Formula, Case, Functional, Remark, Result
amorphous-phase Ga2O3, "O atom (bonded to 3 Ga; 2.32 Å from the defect) at an O vacancy (charge +2; the missing O was bonded to 4 Ga; nearest metals Ga at 2.0 Å, Ga at 2.1 Å, Ga at 2.5 Å, Ga at 2.7 Å and Ga at 3.1 Å)", r²SCAN, such values missed their lab check; a learned potential made the glass, quadrupole coupling C_Q of ¹⁷O 3.64 MHz; field-gradient asymmetry η 0.21
amorphous In-Ga oxide (In:Ga = 1:2), "O atom (bonded to 2 In and 1 Ga; 3.18 Å from the defect) at an O vacancy holding two H (charge +2; as one H on metal and a hydroxyl; the missing O was bonded to 2 Ga; nearest metals Ga at 1.8 Å, Ga at 2.0 Å, Ga at 2.7 Å, In at 3.3 Å and In at 3.5 Å)", r²SCAN, "such values missed their lab check; a learned potential made the glass; the sign means little, as η is near 1", quadrupole coupling C_Q of ¹⁷O -4.56 MHz; field-gradient asymmetry η 0.96
amorphous InGaZnO4 (cooled at 270 K/ps), "O atom (bonded to 3 In and 1 Zn; 2.56 Å from the defect) at an O vacancy with one H 3.6 Å away (charge -1; as H on metal; the missing O was bonded to 2 In and 1 Ga; the metals nearest to the vacant site are Zn at 1.5 Å, In at 1.9 Å, Zn at 2.1 Å, Zn at 2.6 Å and Ga at 3.0 Å)", HSE06 on r²SCAN geometries, "such values missed their lab check; a learned potential made the glass; metals trap two of the electrons, and in HSE06 such forms are almost never as stable as charge +1; includes a lasting rearrangement of the glass", quadrupole coupling C_Q of ¹⁷O 1.49 MHz
a-InZnO (In:Zn = 1:1), "O atom (bonded to 3 In; 2.80 Å from the defect) at interstitial H (charge -1; as H on metal; nearest metals Zn at 1.7 Å, In at 1.9 Å, Zn at 2.9 Å, Zn at 3.3 Å and Zn at 3.4 Å)", LAK on r²SCAN geometries, such values missed their lab check; a learned potential made the glass; usually not the lowest form at this charge; includes a lasting rearrangement of the glass, quadrupole coupling C_Q of ¹⁷O 5.00 MHz